Computed values

The (1 0 1) surface plane of Th2Al (space group #140) was studied in r2SCAN+rVV10, where its surface energy equals 1.49 J/m².

Tl2CdGeTe4 (space group I-42m) was studied in HSEsol, where its computed least direct gap equals 0.65 eV, its computed band gap with spin-orbit coupling equals 0.47 eV and its density equals 7.43 g/cm³.

The (2 1 -3) surface plane of Pt6Si5 (space group #11) was studied in DFT-r2SCAN, where its work function equals 5.10 eV.

Within HSE06+D3, HgB2C8N8 (space group #164) is found to have a computed least direct gap of 6.53 eV, a computed band gap with spin-orbit coupling of 6.39 eV, a density of 2.29 g/cm³ and an energy above competing phases of 712 meV/atom.

MgAg3In3 (space group R3m) was studied in DFT-r2SCAN, where its shear modulus equals 9 GPa and its Young's modulus equals 26 GPa.

The (100) surface of Pb2O3 (space group P21/c) was studied in the study of adsorption in HSE06 (starting from r2SCAN+rVV10's structures), where its adsorption energy of H by HSE06 equals -1.08 eV.

Within r2SCAN, averaged at 300 K, over all directions, ZnAl2Se2S2 (space group #5) is found to have a mean hole mass of 1.13 mₑ.

AgAlTeSe (space group #9) was studied in the study of doping limits (r2SCAN+rVV10, against HSE06's band edges), where its n-type doping limit below the conduction-band bottom equals 1.00 eV and its p-type doping limit above the valence-band top equals 0.04 eV.

The (1 0 0) surface plane of spinel Co3O4 was studied in RPBE, where its adsorption energy of H by RPBE equals -0.93 eV, its adsorption energy of Cl by RPBE equals -1.00 eV and its adsorption energy of H less that of Cl by RPBE equals 0.08 eV.

Within DFT-r2SCAN, Sc4Ag3In (space group #166) is found to have a net moment of 0.00 μB per atom.

Within DFT-r2SCAN, BaCoSiO4 (space group P63) is found to have a shear modulus of 33 GPa and a Young's modulus of 87 GPa.

Within r2SCAN+U, harmonic, CrZr2O6 (space group #2) is found to have a lowest optical phonon at Γ (negative if imaginary) by r2SCAN+U of 74 cm⁻¹, a highest phonon at Γ without the LO shift by r2SCAN+U of 776 cm⁻¹, a lowest phonon among the waves that double the cell (negative if imaginary) by r2SCAN+U of -35 cm⁻¹, a most imaginary phonon (negative, or 0 if there is none) by r2SCAN+U of -35 cm⁻¹ and a top of the phonon spectrum by r2SCAN+U of 797 cm⁻¹.

Within the study of doping limits (r2SCAN, against HSE06's band edges), Sr3In2P4 (space group #58) is found to have a n-type doping limit below the conduction-band bottom of -0.49 eV, a p-type doping limit above the valence-band top of -0.19 eV and a lower doping limit of -0.49 eV.

Within r2SCAN+rVV10, Hg3ZnTe4 (space group #121) is found to have a density of 7.41 g/cm³, an energy above competing phases of 4 meV/atom and a cohesive energy of 1.97 eV/atom.

Within DFT-r2SCAN, ErCuW2O8 (space group #13) is found to have a bulk modulus of 108 GPa.

BaAl2GeS6 (space group #1) was studied in DFT-HSE06, where its computed least direct gap equals 4.00 eV and its computed band gap with spin-orbit coupling equals 3.88 eV.

Within DFT-r2SCAN, the (110) surface of HfNbN2 (space group P4/mmm) is found to have a work function of 2.60 eV.

Within DFT-r2SCAN, Ca2Pd4Ga3 (space group #64) is found to have a volume of 17.9 Å³ per atom.

Y3BiSe2 (space group C2/m) was studied in DFT-r2SCAN, where its density equals 6.64 g/cm³, its energy above competing phases equals 21 meV/atom, its cohesive energy equals 4.98 eV/atom and its states at Fermi level equals 0.39 per eV per atom.

Within r2SCAN+rVV10, Ba2Hg (space group I4/mmm) is found to have a bulk modulus of 18 GPa.

stillwellite-type BaBAsO5 was studied in r2SCAN+rVV10, where its bulk modulus equals 89 GPa.

The (1 1 1) surface plane of GdPdCu4 (space group #216) was studied in DFT-r2SCAN, where its surface energy equals 1.49 J/m².

Within r2SCAN+rVV10, YbSn (space group #123) is found to have a net moment of 0.00 μB per atom.

VFe14Al (space group #65) was studied in DFT-r2SCAN, where its bulk modulus equals 159 GPa.